Simulation summary

- InGaZnO4 (space group P2/m), Sn on Ga's site next to W on In's site, with its cations ordered, on the In site with 6 O neighbours at a mean 2.19 Å, net spin 1 μB at charge +3 and 2 μB at charge +2: DFT-r2SCAN (remark: the same atoms are lower as another defect; the pair isn't bound at some charges; such values missed their lab check) Franck–Condon relaxation energy in charge state +3 after a vertical transition from charge state +2 0.84 eV, S (q = +3, from the q = +2 geometry) 22, energy of the effective phonon mode at charge +3, 1D configuration coordinate for the +3/+2 transition 31 meV, energy of the effective phonon mode at charge +2, 1D configuration coordinate for the +3/+2 transition 29 meV, full width at half maximum of the emission band at 0 K for hole capture at charge +2 0.44 eV
- sapphire (Al2O3), Ga–vacancy complex (Ga_Al–V_O), spin state with total moment 1 μB for defect charge +1 and 0 μB for defect charge 0: DFT-HSE06 (remark: one charge is never the lowest (negative U); such values missed their lab check) Franck–Condon relaxation energy in charge state +1 after a vertical transition from charge state 0 1.78 eV, S (q = +1, from the q = 0 geometry) 51, energy of the effective phonon mode at charge +1, 1D configuration coordinate for the +1/0 transition 29 meV, Franck–Condon relaxation energy in charge state 0 after a vertical transition from charge state +1 1.84 eV, S (q = 0, from the q = +1 geometry) 54, energy of the effective phonon mode at charge 0, 1D configuration coordinate for the +1/0 transition 29 meV
- diamond cubic Si, Pt–Te complex (Pt_Si–Te_Si), spin state with total moment 1 μB for defect charge +1 and 0 μB for defect charge 0: HISS (remark: the spin is unsure; such values missed their lab check) Franck–Condon relaxation energy in charge state +1 after a vertical transition from charge state 0 0.20 eV, S (q = +1, from the q = 0 geometry) 14, energy of the effective phonon mode at charge +1, 1D configuration coordinate for the +1/0 transition 15 meV, Franck–Condon relaxation energy in charge state 0 after a vertical transition from charge state +1 0.18 eV, S (q = 0, from the q = +1 geometry) 13, energy of the effective phonon mode at charge 0, 1D configuration coordinate for the +1/0 transition 14 meV
- anatase TiO2 (space group I4_1/amd), N-on-O substitution, spin state with total moment 0 μB for defect charge +7 and 1 μB for defect charge +6: DFT-HSE06 (remark: it has rearranged away from the named sites; the same atoms are lower as another defect; one charge is never the lowest (negative U); an unsure charge correction; such values missed their lab check) Franck–Condon relaxation energy in charge state +7 after a vertical transition from charge state +6 1.96 eV
- β-Si3N4 (space group P6_3/m), C–Hf complex (C_Si–Hf_Si), μ_tot(q = +1) = 1 μB, μ_tot(q = 0) = 0 μB, q = 0 in a metastable atomic configuration: DD-r2SCAN (remark: such values missed their lab check) Franck–Condon relaxation energy in charge state +1 after a vertical transition from charge state 0 0.99 eV, S (q = +1, from the q = 0 geometry) 21, energy of the effective phonon mode at charge +1, 1D configuration coordinate for the +1/0 transition 40 meV, Franck–Condon relaxation energy in charge state 0 after a vertical transition from charge state +1 1.06 eV, S (q = 0, from the q = +1 geometry) 22, energy of the effective phonon mode at charge 0, 1D configuration coordinate for the +1/0 transition 43 meV
- α-GaN, Mn–S complex (Mn_Ga–S_N), μ_tot(q = +1) = 4 μB, μ_tot(q = 0) = 5 μB, q = +1 in a metastable atomic configuration: DFT-HSE06 (remark: such values missed their lab check) Franck–Condon relaxation energy in charge state +1 after a vertical transition from charge state 0 0.66 eV, S (q = +1, from the q = 0 geometry) 13, energy of the effective phonon mode at charge +1, 1D configuration coordinate for the +1/0 transition 44 meV, Franck–Condon relaxation energy in charge state 0 after a vertical transition from charge state +1 0.74 eV, S (q = 0, from the q = +1 geometry) 15, energy of the effective phonon mode at charge 0, 1D configuration coordinate for the +1/0 transition 44 meV
- 4H-SiC, vacancy–H complex (V_Si–H_i), hexagonal Si site, spin moment 1 μB in charge state 0 and 2 μB in charge state -1: DFT-HSE06 (remark: may be a broken-symmetry spin state; the spin is unsure; such values missed their lab check) Franck–Condon relaxation energy in charge state 0 after a vertical transition from charge state -1 0.27 eV, S (q = 0, from the q = -1 geometry) 4.1, energy of the effective phonon mode at charge 0, 1D configuration coordinate for the 0/-1 transition 54 meV, Franck–Condon relaxation energy in charge state -1 after a vertical transition from charge state 0 0.27 eV, S (q = -1, from the q = 0 geometry) 4.1, energy of the effective phonon mode at charge -1, 1D configuration coordinate for the 0/-1 transition 54 meV
- ferroelectric orthorhombic HfO2, N-on-O substitution, O site with 4 Hf ligands, mean bond length 2.18 Å, net spin moment 1 μB when the charge is 0 and 0 μB when it is -1, metastable geometry at charge 0: DFT-HSE06 (remark: such values missed their lab check) Franck–Condon relaxation energy in charge state 0 after a vertical transition from charge state -1 1.15 eV, S (q = 0, from the q = -1 geometry) 37, energy of the effective phonon mode at charge 0, 1D configuration coordinate for the 0/-1 transition 26 meV, Franck–Condon relaxation energy in charge state -1 after a vertical transition from charge state 0 1.30 eV, S (q = -1, from the q = 0 geometry) 39, energy of the effective phonon mode at charge -1, 1D configuration coordinate for the 0/-1 transition 28 meV
- zincblende GaAs, As–H complex (As_Ga–H_i), μ_tot(q = +1) = 0 μB, μ_tot(q = 0) = 1 μB, q = +1 in a metastable atomic configuration: DFT-HSE06 (remark: one charge is never the lowest (negative U); such values missed their lab check) Franck–Condon relaxation energy in charge state +1 after a vertical transition from charge state 0 0.12 eV, S (q = +1, from the q = 0 geometry) 5.8, energy of the effective phonon mode at charge +1, 1D configuration coordinate for the +1/0 transition 20 meV, Franck–Condon relaxation energy in charge state 0 after a vertical transition from charge state +1 0.13 eV, S (q = 0, from the q = +1 geometry) 6.1, energy of the effective phonon mode at charge 0, 1D configuration coordinate for the +1/0 transition 20 meV
- α-quartz SiO2 (space group P3221), P on Si's site next to P on Si's site, net spin 0 μB at charge +2 and 1 μB at charge +1: HISS (remark: one charge is never the lowest (negative U); the pair isn't bound at some charges; such values missed their lab check) Franck–Condon relaxation energy in charge state +2 after a vertical transition from charge state +1 4.10 eV
- HfZrO4 (space group Pc), Mg–vacancy complex (Mg_Hf–V_O), on the O sublattice with 2 Hf and 2 Zr neighbours, average bond length 2.19 Å, total magnetization 1 μB for q = -1 and 0 μB for q = -2, in a metastable structure at q = -1: DFT-r2SCAN (remark: such values missed their lab check) Franck–Condon relaxation energy in charge state -1 after a vertical transition from charge state -2 0.86 eV, S (q = -1, from the q = -2 geometry) 23, energy of the effective phonon mode at charge -1, 1D configuration coordinate for the -1/-2 transition 30 meV, Franck–Condon relaxation energy in charge state -2 after a vertical transition from charge state -1 0.79 eV, S (q = -2, from the q = -1 geometry) 21, energy of the effective phonon mode at charge -2, 1D configuration coordinate for the -1/-2 transition 29 meV
- diamond (C), substitutional Ag, spin state with total moment 2 μB for defect charge -1 and 1 μB for defect charge -2: DFT-HSE06 (remark: the spin is unsure; such values missed their lab check) Franck–Condon relaxation energy in charge state -1 after a vertical transition from charge state -2 0.12 eV, S (q = -1, from the q = -2 geometry) 3.2, energy of the effective phonon mode at charge -1, 1D configuration coordinate for the -1/-2 transition 36 meV, Franck–Condon relaxation energy in charge state -2 after a vertical transition from charge state -1 0.12 eV, S (q = -2, from the q = -1 geometry) 3.0, energy of the effective phonon mode at charge -2, 1D configuration coordinate for the -1/-2 transition 39 meV
- sinoite (Si2N2O), Bi-on-Si substitution, μ_tot(q = -2) = 1 μB, μ_tot(q = -3) = 0 μB, q = -2 in a metastable atomic configuration: DD-r2SCAN (remark: it has rearranged away from the named sites; one charge is never the lowest (negative U); the same atoms are lower as another defect; such values missed their lab check) Franck–Condon relaxation energy in charge state -2 after a vertical transition from charge state -3 1.29 eV, Franck–Condon relaxation energy in charge state -3 after a vertical transition from charge state -2 1.81 eV
- wurtzite AlN, Y-on-Al substitution, spin state with total moment 1 μB for defect charge +1 and 0 μB for defect charge 0: DFT-HSE06 (remark: from an extrapolated curve; such values missed their lab check) Franck–Condon relaxation energy in charge state +1 after a vertical transition from charge state 0 0.64 eV, S (q = +1, from the q = 0 geometry) 14
- baddeleyite (ZrO2), Pt-on-Zr substitution, μ_tot(q = -3) = 1 μB, μ_tot(q = -4) = 0 μB, q = -4 in a metastable atomic configuration: HISS (remark: one charge is never the lowest (negative U); it has rearranged away from the named sites; a lower electronic state was found; such values missed their lab check) Franck–Condon relaxation energy in charge state -3 after a vertical transition from charge state -4 1.57 eV, S (q = -3, from the q = -4 geometry) 73, energy of the effective phonon mode at charge -3, 1D configuration coordinate for the -3/-4 transition 19 meV, Franck–Condon relaxation energy in charge state -4 after a vertical transition from charge state -3 1.71 eV, S (q = -4, from the q = -3 geometry) 70, energy of the effective phonon mode at charge -4, 1D configuration coordinate for the -3/-4 transition 22 meV
- diamond-cubic Ge (space group Fd-3m), Si on Ge's site next to a vacancy of Ge, net spin 1 μB at charge -1 and 2 μB at charge -2: DFT-HSE06 (remark: the spin is unsure; the pair isn't bound at some charges; such values missed their lab check) Franck–Condon relaxation energy in charge state -1 after a vertical transition from charge state -2 0.05 eV, S (q = -1, from the q = -2 geometry) 6.3, energy of the effective phonon mode at charge -1, 1D configuration coordinate for the -1/-2 transition 8 meV, Franck–Condon relaxation energy in charge state -2 after a vertical transition from charge state -1 0.10 eV, S (q = -2, from the q = -1 geometry) 12, energy of the effective phonon mode at charge -2, 1D configuration coordinate for the -1/-2 transition 8 meV
- rutile GeO2 (space group P42/mnm), Hg on Ge's site, net spin 2 μB at charge 0 and 1 μB at charge -1: DFT-r2SCAN (remark: such values missed their lab check) Franck–Condon relaxation energy in charge state 0 after a vertical transition from charge state -1 0.72 eV, S (q = 0, from the q = -1 geometry) 10, energy of the effective phonon mode at charge 0, 1D configuration coordinate for the 0/-1 transition 61 meV, Franck–Condon relaxation energy in charge state -1 after a vertical transition from charge state 0 0.77 eV, S (q = -1, from the q = 0 geometry) 10, energy of the effective phonon mode at charge -1, 1D configuration coordinate for the 0/-1 transition 65 meV
- cubic GaSb, missing Ga atom, spin state with total moment 2 μB for defect charge -1 and 1 μB for defect charge -2: DFT-HSE06 (remark: the spin is unsure; such values missed their lab check) Franck–Condon relaxation energy in charge state -1 after a vertical transition from charge state -2 0.06 eV, S (q = -1, from the q = -2 geometry) 6.1, energy of the effective phonon mode at charge -1, 1D configuration coordinate for the -1/-2 transition 9 meV, Franck–Condon relaxation energy in charge state -2 after a vertical transition from charge state -1 0.08 eV, S (q = -2, from the q = -1 geometry) 7.3, energy of the effective phonon mode at charge -2, 1D configuration coordinate for the -1/-2 transition 10 meV
- zincblende InP (space group F-43m), Rh-on-In substitution, spin state with total moment 0 μB for defect charge +2 and 1 μB for defect charge +1: DD-r2SCAN (remark: such values missed their lab check) Franck–Condon relaxation energy in charge state +2 after a vertical transition from charge state +1 0.17 eV, S (q = +2, from the q = +1 geometry) 10, energy of the effective phonon mode at charge +2, 1D configuration coordinate for the +2/+1 transition 14 meV, Franck–Condon relaxation energy in charge state +1 after a vertical transition from charge state +2 0.18 eV, S (q = +1, from the q = +2 geometry) 11, energy of the effective phonon mode at charge +1, 1D configuration coordinate for the +2/+1 transition 15 meV
- zincblende GaP (space group F-43m), missing P atom, spin state with total moment 0 μB for defect charge +1 and 1 μB for defect charge 0: DD-r2SCAN (remark: one charge is never the lowest (negative U); such values missed their lab check) Franck–Condon relaxation energy in charge state +1 after a vertical transition from charge state 0 0.46 eV, S (q = +1, from the q = 0 geometry) 35, energy of the effective phonon mode at charge +1, 1D configuration coordinate for the +1/0 transition 13 meV, Franck–Condon relaxation energy in charge state 0 after a vertical transition from charge state +1 0.35 eV, S (q = 0, from the q = +1 geometry) 29, energy of the effective phonon mode at charge 0, 1D configuration coordinate for the +1/0 transition 11 meV
- zincblende AlAs, missing Al atom, spin state with total moment 3 μB for defect charge 0 and 2 μB for defect charge -1: DFT-HSE06 (remark: the spin is unsure; such values missed their lab check) Franck–Condon relaxation energy in charge state 0 after a vertical transition from charge state -1 0.26 eV, S (q = 0, from the q = -1 geometry) 21, energy of the effective phonon mode at charge 0, 1D configuration coordinate for the 0/-1 transition 11 meV, Franck–Condon relaxation energy in charge state -1 after a vertical transition from charge state 0 0.30 eV, S (q = -1, from the q = 0 geometry) 21, energy of the effective phonon mode at charge -1, 1D configuration coordinate for the 0/-1 transition 14 meV
- wurtzite ZnO (space group P6_3mc), Ga–vacancy complex (Ga_Zn–V_O), μ_tot(q = +3) = 0 μB, μ_tot(q = +2) = 1 μB, q = +3 in a metastable atomic configuration: DFT-HSE06 (remark: one charge is never the lowest (negative U); the pair isn't bound at some charges; such values missed their lab check) Franck–Condon relaxation energy in charge state +3 after a vertical transition from charge state +2 1.29 eV, S (q = +3, from the q = +2 geometry) 72, energy of the effective phonon mode at charge +3, 1D configuration coordinate for the +3/+2 transition 16 meV, energy of the effective phonon mode at charge +2, 1D configuration coordinate for the +3/+2 transition 19 meV
- cubic Y2O3 (space group Ia-3), vacancy of Y, on the Y site with 6 O neighbours at a mean 2.28 Å, net spin 0 μB at charge -1 and 1 μB at charge -2, in a metastable form at charge -1: DD-r2SCAN (remark: one charge is never the lowest (negative U); a lower electronic state was found; one charge would lose its carrier to a band; such values missed their lab check) Franck–Condon relaxation energy in charge state -1 after a vertical transition from charge state -2 0.63 eV, S (q = -1, from the q = -2 geometry) 19, energy of the effective phonon mode at charge -1, 1D configuration coordinate for the -1/-2 transition 22 meV, Franck–Condon relaxation energy in charge state -2 after a vertical transition from charge state -1 1.21 eV, S (q = -2, from the q = -1 geometry) 31, energy of the effective phonon mode at charge -2, 1D configuration coordinate for the -1/-2 transition 34 meV
- zinc-blende SiGe (space group F-43m), Cu on Si's site, an ordered alloy, net spin 0 μB at charge -1 and 1 μB at charge -2: DD-r2SCAN (remark: the spin is unsure; such values missed their lab check) Franck–Condon relaxation energy in charge state -1 after a vertical transition from charge state -2 0.07 eV, S (q = -1, from the q = -2 geometry) 4.6, energy of the effective phonon mode at charge -1, 1D configuration coordinate for the -1/-2 transition 15 meV, Franck–Condon relaxation energy in charge state -2 after a vertical transition from charge state -1 0.07 eV, S (q = -2, from the q = -1 geometry) 4.8, energy of the effective phonon mode at charge -2, 1D configuration coordinate for the -1/-2 transition 16 meV
- hafnon (HfSiO4), Si on the Hf site, spin state with total moment 1 μB for defect charge -1 and 0 μB for defect charge -2: HISS (remark: such values missed their lab check) Franck–Condon relaxation energy in charge state -1 after a vertical transition from charge state -2 1.74 eV, S (q = -1, from the q = -2 geometry) 30, energy of the effective phonon mode at charge -1, 1D configuration coordinate for the -1/-2 transition 53 meV, Franck–Condon relaxation energy in charge state -2 after a vertical transition from charge state -1 1.61 eV, S (q = -2, from the q = -1 geometry) 34, energy of the effective phonon mode at charge -2, 1D configuration coordinate for the -1/-2 transition 43 meV
- cubic In2O3, Os-on-In substitution, In site with 6 O ligands, mean bond length 2.19 Å, net spin moment 2 μB when the charge is +3 and 3 μB when it is +2, metastable geometry at charge +2: DFT-HSE06 (remark: such values missed their lab check) Franck–Condon relaxation energy in charge state +3 after a vertical transition from charge state +2 0.97 eV, S (q = +3, from the q = +2 geometry) 26, energy of the effective phonon mode at charge +3, 1D configuration coordinate for the +3/+2 transition 33 meV, Franck–Condon relaxation energy in charge state +2 after a vertical transition from charge state +3 1.12 eV, S (q = +2, from the q = +3 geometry) 29, energy of the effective phonon mode at charge +2, 1D configuration coordinate for the +3/+2 transition 34 meV